Task: estimate the the Boltzmann equation for a metal (r2SCAN, scaled by Ziman's formula, with PBEsol's spin-orbit correction) result for HfSiAs (space group P4/nmm) (spin-orbit: if heavy).
Answer: phonon-limited electrical resistivity at 77 K from the Ziman formula 2.63 μΩ·cm

Q: What does the Boltzmann equation for a metal (r2SCAN, scaled by Ziman's formula, with PBEsol's spin-orbit correction) give for D03 Ta3W (space group Fm-3m)?
A: The phonon-limited electrical resistivity at 77 K from the Ziman formula is 1.86 μΩ·cm.